First-principles data

crystal  symmetry  theory  result  expt.
monoclinic SrI₂O₆  P2₁, monoclinic  DFT (PBE)  volumetric mass density 3.84 g cm⁻³; formation energy with respect to competing phases 24 meV atom⁻¹; cohesive energy of the solid 3.57 eV/atom  SrI2O6 (P-1): density 5.05 g/cm³ (288 K)
monoclinic CsRuP₂O₈  C2/m, monoclinic  r2SCANh  magnetic moment 0.00 Bohr magnetons per atom  -
tetragonal Co₂O₅S  I4₁/amd, tetragonal  r2SCAN+U+rVV10  calculated minimum direct energy gap 2.50 eV  -
monoclinic MoCrCCl₂  P2/m, monoclinic  r2SCAN+rVV10  average volume per atom 15.7 Å³/atom  -